First-principles data

rev-vdW-DF2 run on RuCl₂(CO)₃ adsorbed on Ru(0001) already carrying 23.6 B adatoms per square nanometre, 1.02 nm² cell (remark: the surface itself rearranges; the layer has a lower arrangement that the search missed; the search may have missed a lower arrangement of the layer) finished: q_Bader(ads) = -0.59 e, work function change upon adsorption, ΔΦ = -0.47 eV, ω_max of the adsorbate (harmonic) = 2060 cm-1
r²SCAN run on gallium nitride, Mn-S pair (MnGa–SN), charge +1, Cs symmetry, local vibrational mode: the highest of 3, in a phonon gap (remark: its lab check passed, but had no case like this) finished: isotopic shift of the harmonic frequency on replacing the defect's ³²S with ³⁴S = -9.1 cm-1
rev-vdW-DF2 run on amorphous SiO₂ with 4.1 OH/nm², band of the antisymmetric C-H stretch of CH3 bonded to O (2 modes per cell) at the reacting site after the step O-H* + SiMe3(OMe) → O-SiMe2(OMe)* + CH4, 1.5 nm² cell (remark: one small patch, and a learned potential made the glass; the product may have lower forms) finished: average interatomic distance in the bonds that stretch = 1.101 Å
HSE06 run on rhombohedral Sb2Te3 (R-3m), interstitial Pt, with the pure elements as reservoirs (remark: an unsure finite-size correction; a lower state may be missing; a hybrid suits this metal reservoir poorly; not checked against measurements) finished: defect formation enthalpy with the Fermi energy at midgap = 0.20 eV, energetically most favorable charge state, Fermi level halfway between VBM and CBM = 0.00 e, defect formation energy at the valence band maximum (q = 0) = 0.20 eV
harmonic transition-state theory on RPBE//rev-vdW-DF2 run on the reaction CNH* → NH* + C* on Al/Cu-terminated θ-CuAl2(101) (remark: the surface itself rearranges) finished: log10 of the reverse reaction rate per site in s⁻¹ at unit coverages and 300 °C = -1.1
r²SCAN-D4/SMD//B3LYP-D4 with no outer waters run on the aqueous equilibrium [Cu(H2O)6]²⁺ + C10H8N2 ⇌ [Cu(C10H8N2)(H2O)4]²⁺ + 2 H2O, ligand, in any protonation state: 2,2′-bipyridine (remark: the same calculation in ωB97M-V/SMD missed its lab check; the method's mean absolute error on like measurements is 10.1 log units) finished: log₁₀ K_bind (25 °C) = 17.8
ωB97M-V/C-PCM//B3LYP-D4 run on cleavage of the Sc–N bond by aqueous HF₂⁻ in the ScCl₂(H₂O)-NHSc(OH)₂(H₂O) cluster model of ScN, 3 further explicit waters, etchant at 1 mol/L, a path on which the metal first binds the new group (remark: this method missed its lab check; rough, as its top isn't a saddle; the metal has fewer neighbors than in many solids, so may react far more easily than its film; the metal may hold too few waters; ωB97M-V's barriers on metals are below measured ones; forms with a further bridge, which can be much lower, were left out) finished: ΔG‡ at 25 °C (maximum rise in G from the reactants or any prior minimum) = 61.9 kJ/mol, log10(k_Eyring/s⁻¹) per bond at 25 °C with 1 mol/L etchant = 1.9
r²SCAN on HSE06 geometries run on carbon (#227), Pd substitutional (PdC), charge -1, spin 3/2, about Td symmetry, nucleus: C with 4 C at 1.52 to 1.54 Å, 5.06 Å from the atom with the most spin, mean of 12 alike finished: Voronoi atomic spin population ρ = 0.007 electrons